DFT results

compound, theory, remark, activation energy including any defect formation [eV]
transgranular (lattice) diffusion of Pb in fcc Rh, DFT-PBEsol, the same calculation in r2SCAN missed its lab check, 3.58